- rhombohedral RbCeTeSe (space group No. 160): r²SCAN+rVV10 band-gap shift per unit pressure -14.2 meV/GPa, theoretical volume deformation potential of the band gap aV 0.46 eV, theoretical direct-gap volume deformation potential aV 0.45 eV, relative change in magnetic moment per unit volumetric strain, (dM/M)/(dV/V) 0.09, inverse volume compressibility 32.4 GPa
- cubic Ca2PdPtH6 (space group No. 225): r2SCAN Pt–H nearest-neighbor distance 1.82 Å, Pd–H nearest-neighbor distance 1.89 Å, Ca–H nearest-neighbor distance 2.62 Å
- Pb(OH)At (space group Pnma): r2SCAN hydrogen 1s occupation number per atom 0.3, VBM-referenced center of mass of the occupied H 1s partial DOS -6.39 eV, astatine 6p occupation number per atom 5.3, VBM-referenced center of mass of the occupied At 6p partial DOS -1.17 eV
- tetragonal ScMnPd2 (space group No. 123): r2SCAN bare plasma frequency ωpl 4.44 eV, Fermi velocity vF (rms) 4.94 ×10⁵ m/s, ρ0 × λ 13.2 ×10⁻¹⁶ Ω m², lowest plasma frequency ωp 3.79 eV, largest intraband plasma frequency 5.51 eV, ρ0λ along the best axis 9.50 ×10⁻¹⁶ Ω m²
- orthorhombic Ba2GeSe4 (space group No. 40): r²SCAN+rVV10 energy separation between the two highest valence bands 0.00 eV
- V6MnRu (space group Amm2): r2SCAN maximum ρλ over the transport axes 9.90 ×10⁻¹⁶ Ω m², spin polarization of the current -17 %
- monoclinic ZrH2I2Br2 (space group No. 12): r²SCAN+rVV10 shifted to the HSE06 gap refractive index extrapolated to infinite wavelength 2.20, electronic contribution to the dielectric constant 4.86, refractive index at 589 nm 2.64, long-wavelength birefringence 0.155, birefringence value (Δn) at λ = 589 nm 0.823, optical absorption edge at 1 μm⁻¹ (direct transitions only) 2.07 eV
- orthorhombic CsBa2UO5 (space group No. 71): r²SCAN+U unsigned on-site spin magnetic moment (U, w/ SOC) 0.85 μB
- cubic ScHfRhIr (space group No. 216): r2SCAN absorption cross section per unit volume of a small sphere in water from 400 to 700 nm 19 μm²/μm³, absorption cross section per unit volume of a small sphere in water from 700 to 1350 nm 7.0 μm²/μm³
- trigonal Rb3AgCu2Cl8 (space group No. 164): r²SCAN+rVV10 volume 27.2 A^3/atom
- tetragonal MnPd5Cu4 (space group No. 123): r2SCAN relative change in magnetic moment per unit volumetric strain, (dM/M)/(dV/V) 0.34, inverse volume compressibility 165 GPa
- rhombohedral BaZn3V2O8(OH)2 (space group No. 166): r²SCAN shifted to the HSE06 gap refractive index at 589 nm (E ⊥ c) 1.97, refractive index at 589 nm for light polarized along c 2.02